{"compound": "δ3-MoN", "method": "r²SCAN", "electronic density of states near the Fermi level (within about 0.4 eV) [states/eV per atom]": 0.378}
{"compound": "Ga3AsSb2", "space_group": "P3m1", "system": "Sn_{Sb} (site 1 of 2), 1 in 8", "method": "RPBE", "electronic density of states near the Fermi level (within about 0.4 eV) [states/eV per atom]": 0.129}
{"compound": "TiNbRu2", "space_group": "P4/mmm", "method": "r²SCAN", "electronic density of states near the Fermi level (within about 0.4 eV) [states/eV per atom]": 0.736}
{"compound": "NbMoAlC", "space_group": "P-6m2", "system": "Cd_{Al} (next to 6 Al and 6 Nb), 25% Cd", "method": "r²SCAN", "electronic density of states near the Fermi level (within about 0.4 eV) [states/eV per atom]": 0.502}
{"compound": "ThSi", "space_group": "P63/mmc", "system": "neutral V_{Th}, 32-atom cell", "method": "r2SCAN+SOC", "electronic density of states near the Fermi level (within about 0.4 eV) [states/eV per atom]": 0.699}
{"compound": "Pt2Ni2Pd", "space_group": "Cm", "method": "rSCAN", "electronic density of states near the Fermi level (within about 0.4 eV) [states/eV per atom]": 1.058, "spin polarization near the Fermi level [%]": -58.02, "maximum local spin moment [μ_B]": 0.912}
{"compound": "rock-salt NbC", "space_group": "Fm-3m", "system": "neutral O interstitial, 32-atom cell", "method": "PBE", "electronic density of states near the Fermi level (within about 0.4 eV) [states/eV per atom]": 0.346}
{"compound": "LaNiZn", "space_group": "P31m", "method": "SCAN", "electronic density of states near the Fermi level (within about 0.4 eV) [states/eV per atom]": 0.649}
{"compound": "GeSi2C2Sn", "space_group": "Cm", "method": "LDA", "electronic density of states near the Fermi level (within about 0.4 eV) [states/eV per atom]": 0.094}
{"compound": "Co3NiSi8", "space_group": "I4/mmm", "system": "neutral C_{i}, 24-atom cell", "method": "PBE", "electronic density of states near the Fermi level (within about 0.4 eV) [states/eV per atom]": 0.196}
{"compound": "NbAu", "space_group": "Pm-3m", "method": "PBE", "electronic density of states near the Fermi level (within about 0.4 eV) [states/eV per atom]": 1.371, "direction-averaged Drude plasma frequency [eV]": 4.652, "ρ × λ (directional average) [10⁻¹⁶ Ω m²]": 9.012, "ΔH_mix from the Im-3m end members Nb and Au [meV per atom]": 107.5}
{"compound": "HfZrC2", "space_group": "R-3m", "system": "F_{C}, 1 in 14", "method": "LDA", "electronic density of states near the Fermi level (within about 0.4 eV) [states/eV per atom]": 0.198}
{"compound": "Fe3Ni4", "space_group": "R-3m", "method": "PBEsol", "electronic density of states near the Fermi level (within about 0.4 eV) [states/eV per atom]": 1.081, "spin polarization near the Fermi level [%]": -38.51, "maximum local spin moment [μ_B]": 2.440}
{"compound": "TiNbB2", "space_group": "Amm2", "system": "neutral V_{Ti}, 28-atom cell", "method": "r²SCAN", "remark": "doubtful: the average over energy may be far from the value at the Fermi level itself, and can even change the other way", "electronic density of states near the Fermi level (within about 0.4 eV) [states/eV per atom]": 0.400}
{"compound": "4H(b)-TaSe2", "method": "PBE", "electronic density of states near the Fermi level (within about 0.4 eV) [states/eV per atom]": 0.532}
{"compound": "TiHfSe4", "space_group": "P-3m1", "system": "As_{Se} (next to 3 Ti), 6.25% As", "method": "LDA", "electronic density of states near the Fermi level (within about 0.4 eV) [states/eV per atom]": 0.272}